With r2SCAN, we obtain for intermetallic Nb2Co3Ir3 (P-6m2) a nearest neighbours (Ir–Ir) of 2.64 Å, a nearest neighbours (Co–Ir) of 2.65 Å, a nearest neighbours (Nb–Co) of 2.66 Å and a nearest neighbours (Nb–Ir) of 2.70 Å.

With r2SCAN, we obtain for AuGe2SiSr2 (Fmmm) an absorption of a small sphere in water (400 to 700 nm) of 11 μm²/μm³ and an absorption of a small sphere in water (700 to 1350 nm) of 7.0 μm²/μm³.